DFT results

Zr2Zn (space group C2/m), on the lattice of Zr2Au
functional: PET-OMat-S (machine-learned potential)
remark: doubtful
highest zone-center phonon frequency of the computed cell: 185.3 cm⁻¹